NbMo₂CN₂ (space group P6̄m2, No. 187) was studied in PET-OMat-S (machine-learned potential), where its B0 equals 339 GPa.